Crystal; Symmetry; Method; Formation energy [eV per atom]
orthorhombic Pt2IrO6; Pnnm, orthorhombic; r²SCAN; -0.7